{"formula": "Ni5V", "sg": "C2/m", "case": "(110) surface plane, d_slab = 12.5 Å", "xc": "r2SCAN meta-GGA", "density of states within about 0.2 eV of the Fermi level [states/eV per atom]": 1.017}
{"formula": "AlZnPdRh", "sg": "P4mm", "case": "(110) surface plane, d_slab = 8.5 Å", "xc": "BLYP", "density of states within about 0.2 eV of the Fermi level [states/eV per atom]": 0.342}
{"formula": "NiFe3", "sg": "R-3m", "case": "(0001) surface plane, d_slab = 5.7 Å", "xc": "r2SCAN+rVV10", "density of states within about 0.2 eV of the Fermi level [states/eV per atom]": 0.729, "spin polarisation near the Fermi level [%]": -59.09, "largest spin moment on one atom [μB]": 3.178}
{"formula": "Y3CTe", "sg": "Cmcm", "xc": "DFT-LDA", "density of states within about 0.2 eV of the Fermi level [states/eV per atom]": 0.803}
{"formula": "Ru4WTi5", "sg": "P4/mmm", "case": "(101) surface plane, d_slab = 9.0 Å", "xc": "HSE12", "density of states within about 0.2 eV of the Fermi level [states/eV per atom]": 0.284}
{"formula": "Sn5In4", "sg": "C2/m", "case": "(010) surface plane, d_slab = 4.8 Å", "xc": "r2SCAN+SOC", "density of states within about 0.2 eV of the Fermi level [states/eV per atom]": 0.404}
{"formula": "Al6Ga2Co", "sg": "Immm", "xc": "DFT-LDA", "density of states within about 0.2 eV of the Fermi level [states/eV per atom]": 0.265}
{"formula": "In2Cu3Pd4", "sg": "C2/m", "case": "(010) surface plane, d_slab = 6.0 Å", "xc": "HSE06 hybrid DFT", "remark": "doubtful", "density of states within about 0.2 eV of the Fermi level [states/eV per atom]": 0.376}
{"formula": "SnGe3", "sg": "Imm2", "case": "(010) surface plane, 20.5 Å layer with hydrogen surface passivation", "xc": "r2SCAN+D3(BJ)", "density of states within about 0.2 eV of the Fermi level [states/eV per atom]": 0.023}
{"formula": "L10 RhV", "case": "(101) surface plane, d_slab = 6.5 Å", "xc": "rev-vdW-DF2", "density of states within about 0.2 eV of the Fermi level [states/eV per atom]": 1.295}
{"formula": "V3Mo2", "sg": "R-3m", "xc": "HISS", "density of states within about 0.2 eV of the Fermi level [states/eV per atom]": 0.648}
{"formula": "Cu5Pt6Sb", "case": "(001)-oriented film, thickness: approx. 12 Å, indexing: ordered cell", "xc": "SOGGA", "density of states within about 0.2 eV of the Fermi level [states/eV per atom]": 0.478}
{"formula": "Ga4Ca", "sg": "C2/m", "xc": "r2SCAN meta-GGA", "density of states within about 0.2 eV of the Fermi level [states/eV per atom]": 0.146}
{"formula": "HfPd2Au6", "case": "(100) film, about 12 Å thick (on the ordered crystal's own axes)", "xc": "HSEsol", "density of states within about 0.2 eV of the Fermi level [states/eV per atom]": 0.364}
{"formula": "Nb2HfN", "sg": "P4/nmm", "xc": "r2SCAN meta-GGA", "density of states within about 0.2 eV of the Fermi level [states/eV per atom]": 0.767}
{"formula": "Al2Ru3Ti", "sg": "P-3m1", "case": "(10-10) surface plane, d_slab = 11.1 Å", "xc": "AM05", "density of states within about 0.2 eV of the Fermi level [states/eV per atom]": 0.657}
{"formula": "NiCoZr2", "sg": "P2_1/m", "case": "(100) surface plane, d_slab = 9.8 Å", "xc": "DFT-LDA", "density of states within about 0.2 eV of the Fermi level [states/eV per atom]": 0.932}
{"formula": "V5Mo2", "sg": "C2/m", "case": "(100) surface, 13.4 Å film", "xc": "vdW-DF2", "density of states within about 0.2 eV of the Fermi level [states/eV per atom]": 1.137}
{"formula": "SrMgAg", "case": "(100) film, about 8 Å thick (on the ordered crystal's own axes), with Au for the outermost Ag", "xc": "DFT (PBEsol)", "density of states within about 0.2 eV of the Fermi level [states/eV per atom]": 0.534}
{"formula": "BiSnAg", "sg": "I4mm", "xc": "r2SCAN meta-GGA", "density of states within about 0.2 eV of the Fermi level [states/eV per atom]": 0.451}
{"formula": "CoPt2", "sg": "I4/mmm", "case": "(100) surface, 6.7 Å film", "xc": "vdW-DF-cx", "density of states within about 0.2 eV of the Fermi level [states/eV per atom]": 1.196, "spin polarisation near the Fermi level [%]": -49.63, "largest spin moment on one atom [μB]": 2.094}
{"formula": "InTi5", "sg": "Amm2", "case": "(010) surface plane, d_slab = 8.8 Å", "xc": "HSE06 hybrid DFT", "density of states within about 0.2 eV of the Fermi level [states/eV per atom]": 0.630}
{"formula": "AlCu6", "sg": "R-3m", "case": "(11-20) surface plane, d_slab = 5.2 Å", "xc": "HSE06 hybrid DFT", "density of states within about 0.2 eV of the Fermi level [states/eV per atom]": 0.287}
{"formula": "Fe3Al5", "sg": "P4/mmm", "xc": "r2SCAN-L", "density of states within about 0.2 eV of the Fermi level [states/eV per atom]": 0.584}